Fe₈CoZn₃O₁₆ [No. 115]
functional: Boltzmann equation in r2SCAN+U
mode-averaged phonon linewidth normalized by frequency at 300 K in r2SCAN with a Hubbard U correction: 1.9 %

C₄N₆ [No. 64]
functional: the static χ⁽²⁾, static, by perturbation theory
max. static d_eff (all polarizations parallel): 0.00 pm/V
powder-averaged static SHG coefficient: 0.00 pm/V

Zn₃Sr₄Si₅ [No. 187]
functional: phonons alone in r2SCAN, at 300 K
r2SCAN electron mean free path at 300 K, including any spin-orbit correction: 7.4 nm
resistivity due to electron-phonon scattering at 300 K: 66.28 uOhm cm

GaPtBa [No. 198]
functional: r²SCAN
ξ0 (clean limit, r2SCAN): 383 nm
London magnetic penetration depth of the defect-free crystal from r2SCAN: 77 nm
λ⟨ω²⟩ (r2SCAN): 73 meV²
r2SCAN logarithmically averaged phonon energy ħω_log: 8.1 meV

Al₂Ni₄Mg₃ [No. 164]
functional: r²SCAN
remark: the magnetic order is undecided
total magnetic moment per atom: 0.00 Bohr magnetons per atom

Li4IrO5 [I4/m]
functional: r²SCAN
largest atomic magnetic moment: 1.01 Bohr magnetons
saturation magnetic polarisation Js: 0.00 T
magnetic energy difference ΔE = E_other − EFM (lowest-energy other order): -122 meV per magnetic atom

Al₂Sr₂O₅(110) surface [No. 46]
functional: r2SCAN+rVV10
surface energy γ: 1.48 J/m2

Cu₂CaSrO₄ [No. 123]
functional: Boltzmann equation in r2SCAN+U
remark: without scattering by spins
κL,max/κL,min at 300 K from the r²SCAN+U phonon BTE: 2.21
lowest directional κL at 300 K (r2SCAN+U, phonon BTE): 4.64 W/m·K
orientation-averaged phonon thermal conductivity at T = 300 K from r²SCAN+U Boltzmann transport calculations: 8.38 W/m·K
average κ_lat (r2SCAN+U, 300 K, grain size 50 nm): 5.7 W/m·K